Calculated properties

Im-3m Na(110) on P-3m1 CaMg2Sb2(0001) | r2SCAN+rVV10 (remark: this method failed a lab check: work of separation) | work of separation (WoS): 0.523 J m-2
Pnma CaTiO3(010) on P4/nmm SmSF(001) | r2SCAN+rVV10 | work of separation (WoS): 1.15 J m-2 | d_min (film–substrate): 2.31 Å | interface dipole: -3.11 eV